First-principles data

At the r2SCAN+rVV10 level, a surface As atom (bonded to 3 In, and to Ti of the adsorbate; 0.4 Å below the adsorbate-free surface's top heavy atom) beside the adsorbed product of the step TiCl4 → TiCl3* + Cl* on pristine InAs(110) (adsorption density 0.64 nm⁻²) (remark: the product may have lower forms) shows a shortest bond length As-In of 2.68 Å, a longest bond length As-In of 2.78 Å and a bond length As-Ti (to the adsorbate) of 2.43 Å.